{"formula": "CaMg", "sg": "Pm-3m", "xc": "WC+SOC", "density of states within about 0.2 eV of the Fermi energy [states/eV per atom]": 0.929, "average Fermi velocity [10⁵ m/s]": 5.328}
{"formula": "2H-VTe2", "case": "lattice parameters set to TaTe2 values", "xc": "r2SCAN+D3(BJ)", "density of states within about 0.2 eV of the Fermi energy [states/eV per atom]": 0.229, "spin polarisation near the Fermi level [%]": 79.81, "largest on-site spin moment [μ_B]": 1.344}
{"formula": "Nb2MnIn", "sg": "P4/mmm", "xc": "HSE06", "density of states within about 0.2 eV of the Fermi energy [states/eV per atom]": 0.400, "average Fermi velocity [10⁵ m/s]": 6.349}
{"formula": "AlBiS", "sg": "Cmc21", "case": "-3% biaxial strain parallel to (001)", "xc": "GGA-PBEsol", "density of states within about 0.2 eV of the Fermi energy [states/eV per atom]": 0.134, "half-trace of the in-plane stress tensor (compression negative) [GPa]": -3.201}
{"formula": "VRuCoAl", "sg": "P4mm", "case": "lattice parameters set to VRuCoGa values", "xc": "AM05", "density of states within about 0.2 eV of the Fermi energy [states/eV per atom]": 0.884, "average Fermi velocity [10⁵ m/s]": 1.643, "spin polarisation near the Fermi level [%]": 34.85, "largest on-site spin moment [μ_B]": 0.603}
{"formula": "BaAgBr6", "sg": "C2/m", "xc": "OFR2", "density of states within about 0.2 eV of the Fermi energy [states/eV per atom]": 0.368}
{"formula": "Hf2TiRu", "sg": "P4/mmm", "case": "+1.5% biaxial strain parallel to (001)", "xc": "rVV10", "density of states within about 0.2 eV of the Fermi energy [states/eV per atom]": 1.381, "average Fermi velocity [10⁵ m/s]": 2.807}
{"formula": "Au4In3Sb3", "sg": "P3m1", "case": "+2% biaxial strain parallel to (0001)", "xc": "r²SCAN", "density of states within about 0.2 eV of the Fermi energy [states/eV per atom]": 0.358, "strain energy [meV/atom]": 5.527, "half-trace of the in-plane stress tensor (compression negative) [GPa]": 1.885}